Q: What does DFT (r2SCAN) give for Be2KBO3F2 (space group R32) (remark: without LO-TO splitting)?
A: The ω_max(Γ) is 1313 1/cm.

Task: estimate the DFT-LDA result for NaAlSnTe2Se2 (space group C2).
Answer: harmonic mean of the directional hole effective masses 0.365 m0 and formation energy referenced to the I-4 phases of NaAlSnSe4 and NaAlSnTe4 -2.801 meV/atom

Task: estimate the DFT (r2SCAN) result for smithsonite (ZnCO3) (space group R-3c).
Answer: theoretical minimum direct energy gap 5.259 eV

Task: estimate the PBEsol+D3(BJ) result for Be2SSe (space group P-4m2) (+1.6% uniaxial strain along [110], other dimensions held).
Answer: strain energy per atom 1.600 meV/atom and σ_uniaxial (tensile > 0) 2.359 GPa

Task: estimate the r²SCAN0 result for PNO (space group P32).
Answer: theoretical minimum direct energy gap 8.690 eV

Q: What does rVV10 give for ordered HfS0.5Se1.5 (space group Pm) (remark: without LO-TO splitting)?
A: The ω_max(Γ) is 281 1/cm.

Task: estimate the GW (G0W0 from HSE06) result for LaHBr2 (space group P63/mmc).
Answer: theoretical minimum direct energy gap 5.997 eV

Task: estimate the DFT (PBEsol) result for 211 MAX phase AlZr2C.
Answer: resistivity ρ at 300 K 19.4 uOhm cm

Q: What does DFT (PBEsol) give for TaLi3Se2Te2 (space group Cmm2)?
A: The theoretical minimum direct energy gap is 2.312 eV.

Task: estimate the DFT (r2SCAN) result for HgSe (space group P3221) (ε_[1-100] = -0.75%, uniaxial).
Answer: theoretical band-gap energy 1.32 eV
Experiment gives unstrained HgSe (F-43m) a band gap of 0.0 eV (zero-gap material).

Task: estimate the PET-MAD-S 1.6 (machine-learned potential) result for Mg3TaRh4 (space group R-3m).
Answer: lowest optical phonon frequency at Γ (imaginary shown as negative) 116.4 1/cm

Q: What does hybrid DFT (HSE06) give for Ta2Si3C5 (space group P3m1) (ε_[0001] = -1.5%, uniaxial)?
A: The theoretical band-gap energy is 0.00 eV.